Simulation summary

WZnCa₂O₆ (No. 225) / PBEsol / volume 12 Å³/atom